Calculations on a neutral Al-on-Ga antisite in GaAl5N6 (space group P3m1) (48-atom cell) with DFT (r2SCAN) yield a mean outward shift of the defect site's first shell of neighbours of -0.050 Å and a largest shift of a host atom of 0.061 Å.